TiOF(0001) slab [R-3m, no. 166], 11.5 Å film by PBEsol → calculated energy gap 0.00 eV
L12 Zr3Al(111) slab, 7.5 Å film by LDA → calculated energy gap 0.00 eV [experiment: bulk Zr3Al (Pm-3m): band gap 0 eV (a metal, no gap)]
KRbSn2O3 [R-3m, no. 166] by GW (G₀W₀@PBE) → calculated energy gap 2.04 eV
SnGe2 [P3m1], (11-20) surface, 4.2 Å film, hydrogen-capped by PBE → calculated energy gap 1.61 eV
HfSnS2Se2 [P2/m, no. 10], 2D slab, 4 layers by PBE+D3(BJ) → calculated energy gap 0.00 eV
Al5P4As(100) slab [Imm2, no. 44], 3.9 Å film by PBE+D3(BJ) → calculated energy gap 2.25 eV
Al2O3(010) slab [Pnnm, no. 58], 14.6 Å film by HSE06@PBE → calculated energy gap 4.94 eV [experiment: bulk Al2O3 (phase not stated): band gap 8.8 eV (direct)]
Sn2GeSi [P3m1], (11-20) surface, 8.6 Å film, hydrogen-capped by PBE → calculated energy gap 0.92 eV
Ca4P2O(100) slab [I4/mmm, no. 139], 11.3 Å film by PBEsol0 → calculated energy gap 1.33 eV
AlVC2 [P63mc, no. 186] by PBEsol → calculated energy gap 0.57 eV
layered hexagonal AlN(11-20) slab [P63/mmc, no. 194], 9.9 Å film by LDA → calculated energy gap 2.00 eV [experiment: bulk AlN (phase not stated): band gap 6.2 eV (extrapolated to 0 K, Varshni fit)]
MoSeTe [Pm] by PBE+D3(BJ) → calculated energy gap 0.00 eV